Calculated properties

r²SCAN gives hexagonal TaMoB4 (P6/mmm) a degree of current spin polarization (negative when minority-spin dominated) of 0.0 %, a minimum plasma frequency over all directions of 6.99 eV, a free-carrier plasma frequency along the direction where it is highest of 7.17 eV, a product of bulk resistivity and electron mean free path of 7.2 10⁻¹⁶ Ω m², a resistivity × electron MFP, best axis of 7.1 10⁻¹⁶ Ω m² and a product of bulk resistivity and mean free path along the least favourable axis of 7.3 10⁻¹⁶ Ω m².
r²SCAN predicts that trigonal ThBeAlH (P3m1) has an enthalpy of formation of -0.39 eV/atom.
r2SCAN+rVV10 gives zincblende InSb a mass density of 5.67 g cm⁻³, a formation energy ΔEcp relative to the most competing phases of -183 meV/atom and an energy of cohesion of 2.92 eV/atom. In experiments on it, the density is 5.775 g/cm³ (cubic, 300 K) and the cohesive energy is 523 kJ/mol, or 2.71 eV per atom.
G₀W₀@r2SCAN gives monoclinic VSbO4 (Cc) (start: r²SCAN) a minimum over k of Ec(k) − Ev(k) in r2SCAN-based G0W0 of 3.12 eV and a ΔEg (direct minus fundamental, G0W0 from r²SCAN) of 0.32 eV.